{"formula": "chalcopyrite CuGaSe2", "case": "(100) in-plane biaxial strain of +0.5%", "experiment": "unstrained CuGaSe2 (I-42d): band gap = 1.68 eV (bulk)", "xc": "HISS", "calculated Eg [eV]": 1.95}
{"formula": "ordered AlP0.25As0.25Sb0.5", "sg": "Amm2", "xc": "DFT-PBEsol", "remark": "doubtful", "average high-frequency dielectric constant": 10.72, "mean κ_lat (T = 300 K) [W/(m K)]": 27.97, "average κL at room temperature (isotopically pure) [W/(m K)]": 28.44, "directionally averaged long-wavelength refractive index": 3.275}
{"formula": "As4BePbSnZn", "sg": "I-4", "xc": "DFT-HSE06", "calculated minimum vertical band gap [eV]": 0.484}
{"formula": "C3GeNb3Sn", "sg": "Amm2", "xc": "DFT (LDA)", "mean atomic volume [Å³/atom]": 16.1}
{"formula": "ordered Si0.5Sn0.5", "sg": "R-3m", "xc": "GFN1-xTB (tight binding)", "mean atomic volume [Å³/atom]": 27.4}
{"formula": "iron zirconium silicide (Fe4ZrSi3)", "sg": "P4/mmm", "xc": "r2SCAN-L", "mean density of states in a window of roughly ±0.2 eV centred on EF [states/eV per atom]": 0.374}
{"formula": "F6NO2Ru", "sg": "Cmmm", "case": "under 1.5 GPa pressure", "xc": "r2SCAN+D3(BJ)", "mean atomic volume [Å³/atom]": 12.1}
{"formula": "ordered Zn0.5Cd0.5P2", "sg": "Pc", "xc": "r2SCAN+D3(BJ)-ATM", "formation enthalpy [eV atom⁻¹]": -0.24}
{"formula": "YCoAl2", "sg": "Cmcm", "case": "+1.5% uniaxial strain along [100], other dimensions held", "xc": "DFT-HSE06", "lowest optical-branch frequency at the BZ center (negative for an imaginary mode) [cm^-1]": 112.0}
{"formula": "half-Heusler GePtTi", "case": "+1% [001] uniaxial strain", "xc": "DFT-HSE06", "ρ [g/cm³]": 10.02, "mean distance to the closest neighbouring atom [Å]": 2.571, "shortest center-to-vertex distance in the Pt coordination polyhedron [Å]": 2.571, "longest Pt–X distance (X = first-shell neighbor) [Å]": 2.571, "average Poisson strain [%]": -0.370}
{"formula": "Sr2TiNbO6", "sg": "I4/m", "case": "+2% uniaxial strain along [110]", "xc": "PBEsol+DMFT", "largest long-lived d-shell local moment in the paramagnetic state [μ_B]": 0.152, "largest unscreened (instantaneous) d-shell local moment [μ_B]": 1.433, "quasiparticle mass renormalisation": 1.233}
{"formula": "intermetallic SrLaAu2Ga2", "sg": "P-3m1", "xc": "DFT (LDA)", "calculated Eg [eV]": 0.00}
{"formula": "YTiIr2", "sg": "P4/mmm", "xc": "DFT-PBEsol", "mean density of states in a window of roughly ±0.2 eV centred on EF [states/eV per atom]": 0.804, "Fermi velocity averaged over the Fermi surface [10⁵ m/s]": 3.193, "polycrystalline shear modulus in the Voigt-Reuss-Hill approximation [GPa]": 73.08, "Young's modulus (Voigt–Reuss–Hill average) [GPa]": 193.4, "C11 [GPa]": 295.0, "C12 [GPa]": 99.15}
{"formula": "Bi3IO4", "sg": "P4/mmm", "xc": "DFT-r2SCAN", "formation enthalpy [eV atom⁻¹]": -1.25}
{"formula": "half-Heusler BiLuNi", "xc": "DFT-PBEsol", "remark": "doubtful: the gap is so narrow that the bands may be crossed or inverted", "calculated Eg [eV]": 0.09}
{"formula": "copper titanium fluoride (Cu2TiF6)", "sg": "P-31m", "xc": "DFT-HSE06", "lowest optical-branch frequency at the BZ center (negative for an imaginary mode) [cm^-1]": 43.39}